orthorhombic Te2SO7 (#31), (110)-oriented surface
functional: r2SCAN+D4
specific surface energy: 0.46 J m-2

tetragonal ordered W0.8Mo0.2 (#87), (312)-oriented surface
functional: r²SCAN
specific surface energy: 3.60 J m-2

C14 HoOs2, (10-11)-oriented surface
functional: r²SCAN
specific surface energy: 2.35 J m-2

G-phase Ta6Ni16Ge7, (110)-oriented surface, NSP calculation
functional: r²SCAN
specific surface energy: 2.12 J m-2

tetragonal TlSr8Al11O24Se2 (#81), (100)-oriented surface
functional: r²SCAN
remark: may be polar
specific surface energy: 1.12 J m-2

orthorhombic HfRhSi (#62), (013)-oriented surface
functional: r²SCAN
specific surface energy: 2.24 J m-2

monoclinic CuMg2V2O8 (#14), (011)-oriented surface
functional: r2SCAN+U
specific surface energy: 0.95 J m-2

rhombohedral PtICl (#166), (13-41)-oriented surface
functional: r2SCAN+rVV10
specific surface energy: 0.18 J m-2

Ge2ON2 (Cmc21), (010) surface
functional: r²SCAN
remark: may be polar
specific surface energy: 1.70 J m-2

Pd8Ga2Te (C2/m), (100) surface
functional: r²SCAN
specific surface energy: 1.16 J m-2

monoclinic CsAuTe2Se (#15), (010)-oriented surface
functional: r2SCAN+rVV10
specific surface energy: 0.22 J m-2

chalcopyrite magnesium silicon phosphide, (102)-oriented surface
functional: r²SCAN
specific surface energy: 0.91 J m-2